DFT results

[DD-RSH-CAM] m-zirconia, As-for-O substitution (AsO), Wyckoff position 4e, coordinated by 3 Zr and 1 O at an average distance of 2.21 Å: distance from the As atom to its nearest neighbour, O (charge +5) = 1.75 Å, displacement of the As atom from the lattice site (charge +5) = 1.74 Å, distance from the As atom to its nearest neighbour, O (charge +3) = 1.78 Å, displacement of the As atom from the lattice site (charge +3) = 1.43 Å, distance from the As atom to its nearest neighbour, O (charge +1) = 1.92 Å, displacement of the As atom from the lattice site (charge +1) = 1.44 Å
[DFT-HSE06] hexagonal La2O3 (space group P-3m1), interstitial As (remark: this charge state isn't settled): distance from the As atom to its nearest neighbour, O (charge +5) = 1.87 Å, distance from the As atom to its nearest neighbour, O (charge +3) = 1.77 Å, distance from the As atom to its nearest neighbour, O (charge -1) = 1.82 Å, distance from the As atom to its nearest neighbour, La (charge -3) = 2.76 Å